Calculated properties

[r2SCAN+rVV10//rev-vdW-DF2] atomic H on Cp-precovered Ir(211) (1.6 Cp/nm²), 1.82 nm² cell (remark: the same calculation in rev-vdW-DF2 missed its lab check on clean surfaces; the clean surface's cell may differ in width): change in adsorption energy from the clean surface (positive if weaker) = 0.02 eV
[LDA on r2SCAN+rVV10 geometries] PbTiO3(001) thin-film capacitor (polar tetragonal P4mm phase) with Ru-terminated RuAl(001) electrodes at zero bias (short circuit), 16 cation planes thick, ending in TiO2 below and PbO above, CsCl-type RuAl strained to fit the film, abrupt single-domain model (remark: not checked against measurements; the electrode is strained by up to 8.0%; an energy is sensitive to spin): energy difference between the polarities (polarized up minus down) = 0.85 J/m²